Computed values

A (110)-oriented film of CoV (thickness t ≈ 10 Å) was studied in PBEsol, where its calculated E$_{gap}$ equals 0.0 eV.
Within r²SCAN, Pd$_2$AsTe(11-20) surface (P-6m2) (4.0 Å thin film) is found to have a calculated E$_{gap}$ of 0.0 eV.
Within HISS, La$_2$BiTe(001) surface (I4$_1$/amd) (9.7 Å thin film) is found to have a calculated E$_{gap}$ of 0.0 eV.
LaPdAgSn$_2$(100) surface (P4/nmm) (9.1 Å thin film) was studied in HISS, where its calculated E$_{gap}$ equals 0.0 eV.
Within HSE06, the (11-20) surface of GaAl3N2P2 (P3m1) (5.2 Å film) is found to have a calculated E$_{gap}$ of 2.2 eV.
Within r²SCAN, Zn$_2$In$_2$O$_5$(11-20) surface (R3m) (3.4 Å thin film) is found to have a calculated E$_{gap}$ of 1.4 eV. Experimentally, Zn2In2O5 (phase not stated) has a band gap of 2.8 eV (n-type conducting).
Al$_3$BP$_4$ (Cm) was studied in evGW0@r2SCAN, where its calculated E$_{gap}$ equals 2.2 eV.
Within HSE06, Ti$_3$Fe$_2$Pd(110) surface (P4/mmm) (6.1 Å thin film) is found to have a calculated E$_{gap}$ of 0.0 eV.
Within r²SCAN, YHfCoAs$_2$(10-10) surface (P6$_3$mc) (10.4 Å thin film) is found to have a calculated E$_{gap}$ of 0.0 eV.
Fe$_3$AlGe(10-11) surface (R-3m) (12.6 Å thin film) was studied in PBEsol, where its calculated E$_{gap}$ equals 0.0 eV.
The (0001) surface of Rh2NiAl4 (R-3m) (20.0 Å film) was studied in HSE06, where its calculated E$_{gap}$ equals 0.0 eV.
Within HSE06, the (001) surface of MnPt6Ni5 (P2/m) (6.5 Å film) is found to have a calculated E$_{gap}$ of 0.0 eV.